Q: What does DD-RSH-CAM give for Y(Mo) in molybdenite (MoS2) (space group P6_3/mmc) (remark: this method missed its lab check)?
A: The Ec − ε(2-/-) is 0.51 eV.